DFT results

FrRbSe2S2 (C2/m) | HSE12s | calculated band-gap energy 0.00 eV
ScSnIO6 (P312), +2.4% biaxial strain in the (0001) plane | HISS | calculated band-gap energy 2.57 eV
Sr2AgO2Br (R-3m) | HSE | calculated band-gap energy 4.20 eV
β-Bi2Ti4O11, +2% biaxial strain in the (001) plane, other dimensions held | HSE | calculated band-gap energy 3.52 eV; vs experiment: unstrained Bi2Ti4O11 (monoclinic, C2/c): optical gap 3.24 eV (powder, UV-Vis diffuse reflectance)
Be2Zn3S4Se (I-4m2) | r2SCAN0 | calculated band-gap energy 4.84 eV
HfTa2NbC4 (Pmmm), on the lattice of VTa2NbC4 | DFT-LDA | calculated band-gap energy 0.00 eV
Ga2AlBAs4 (P3m1), on the lattice of Ga2AlBP4 | HSE | calculated band-gap energy 0.91 eV
Cd4SSe2Te (P-4m2) | B1WC | calculated band-gap energy 1.24 eV